Calculated properties

| compound | space group | system | functional | remark | surface energy [J/m2] | experiment |
|---|---|---|---|---|---|---|
| rhombohedral HfTi2C2 | R-3m, #166 | (11-20)-oriented surface, t_film = 6.3 Å | HSE06 | doubtful: it includes the strain energy of another functional's geometry | 2.97 | - |
| hexagonal Mg3PtAl3Ge2 | P-62m, #189 | (10-10)-oriented surface, t_film = 17.5 Å | optB88-vdW | doubtful: it includes the strain energy of another functional's geometry | 0.93 | - |
| IrSi | P21/c | (010) surface, 6.8 Å film | PBEsol | - | 2.18 | - |
| tetragonal Ti5Mn4Co | P4/mmm, #123 | (110)-oriented surface, t_film = 6.2 Å | PBEsol | doubtful | 2.71 | - |
| monoclinic In3SnBi | C2/m, #12 | (100)-oriented surface, t_film = 11.4 Å | HSE06 | doubtful: it includes the strain energy of another functional's geometry | 0.30 | - |
| Ti5In6 | Immm | (001) surface, 6.6 Å film | PBEsol | - | 1.46 | - |
| tetragonal V4N3 | I4/mmm, #139 | (100)-oriented surface, t_film = 4.0 Å | HISS | doubtful: it includes the strain energy of another functional's geometry | 1.32 | - |
| Mg4MnPd5 | P4/mmm | (110) surface, 4.3 Å film | HSE06 | not the ground state; doubtful: it includes the strain energy of another functional's geometry | 1.16 | - |
| tetragonal YRh2Ga2 | P4/nmm, #129 | (100)-oriented surface, t_film = 8.4 Å | HSE06 | doubtful: it includes the strain energy of another functional's geometry | 1.46 | - |
| monoclinic Ti6C5 | C2/m, #12 | (110)-oriented surface, t_film = 13.1 Å | PBEsol | - | 3.00 | - |
| monoclinic AgCu3Au4Sn4 | C2/m, #12 | (010)-oriented surface, t_film = 19.6 Å | r2SCAN+D3(BJ)-ATM | - | 1.00 | - |
| hexagonal Cu3Sn | P63/mmc, #194 | (10-10)-oriented surface, t_film = 14.3 Å | HSE06 | doubtful: it includes the strain energy of another functional's geometry | 0.97 | - |
| tetragonal EuIr2Si2 | I4/mmm, #139 | (100)-oriented surface, t_film = 4.1 Å | r2SCAN | doubtful: it includes the strain energy of another functional's geometry | 1.95 | - |
| wurtzite lithium bromide | P63mc, #186 | (10-10)-oriented surface, t_film = 14.3 Å | r2SCAN+rVV10 | doubtful: it includes the strain energy of another functional's geometry | 0.27 | - |
| SrN | C2/m | (001) surface, 13.3 Å film | r2SCAN | - | 0.58 | - |
| orthorhombic In4PAs3 | Pmn21, #31 | (100)-oriented surface, t_film = 6.4 Å | PBEsol | - | 0.64 | - |
| Co3Ni | R-3m | (11-20) surface, 4.9 Å film | HSE03 | doubtful: it includes the strain energy of another functional's geometry | 2.00 | - |
| YZn2Ga | P63/mmc | (10-10) surface, 11.1 Å film | r2SCAN-L | doubtful: it includes the strain energy of another functional's geometry | 1.25 | - |
| tetragonal Mg3HfPd4 | P4/mmm, #123 | (110)-oriented surface, t_film = 4.6 Å | WC | doubtful: it includes the strain energy of another functional's geometry | 1.40 | - |
| rhombohedral TaW6 | R-3, #148 | (10-10)-oriented surface, t_film = 6.8 Å | EAM (force field) | - | 2.69 | - |
| tetragonal HfPdCu | I4mm, #107 | (110)-oriented surface, t_film = 7.1 Å | PET-MAD-S 1.6 (machine-learned potential) | - | 1.68 | - |
| tetragonal Ca2Pd3 | P4/mbm, #127 | (100)-oriented surface, t_film = 14.0 Å | r2SCAN+rVV10+SOC | doubtful: it includes the strain energy of another functional's geometry | 1.12 | - |
| monoclinic Sr2Ag2Ge | C2/c, #15 | (010)-oriented surface, t_film = 11.9 Å | SOGGA | doubtful: it includes the strain energy of another functional's geometry | 0.77 | - |
| hexagonal Mg4IrPdIn2 | P-6m2, #187 | (11-20)-oriented surface, t_film = 9.2 Å | MACE-MPA-0 (machine-learned potential) | - | 0.82 | - |
| tetragonal Mn2AlSi | I4/mmm, #139 | (100)-oriented surface, t_film = 7.5 Å | r2SCAN+rVV10 | - | 1.72 | - |
| monoclinic SrGaTaO5 | C2/c, #15 | (010)-oriented surface, t_film = 9.2 Å | SCAN+rVV10 | doubtful: it includes the strain energy of another functional's geometry | 2.50 | - |
| cubic MgAgSn | F-43m, #216 | (110)-oriented surface, t_film = 18.2 Å | HSE06 | doubtful: it includes the strain energy of another functional's geometry | 0.80 | - |
| cubic Fr2TlAlF6 | Fm-3m, #225 | (110)-oriented surface, t_film = 6.4 Å | PBEsol | - | 0.22 | - |
| Ir2Rh3 | P21/m | (010) surface, 7.6 Å film | TM | doubtful: it includes the strain energy of another functional's geometry | 3.33 | - |
| cubic Fe (elemental iron) | Fm-3m, #225 | (111)-oriented surface, t_film = 7.9 Å | HSE06 | doubtful: it includes the strain energy of another functional's geometry | 1.91 | Fe (phase not stated): mean surface energy 2.1 J/m² (generally measured just below melting point) |
| tetragonal Hf4CoP | P4/mcc, #124 | (101)-oriented surface, t_film = 8.1 Å | SOGGA | doubtful: it includes the strain energy of another functional's geometry | 2.22 | - |
| tetragonal Ca9In4 | I4/m, #87 | (101)-oriented surface, t_film = 4.9 Å | PBEsol | - | 0.60 | - |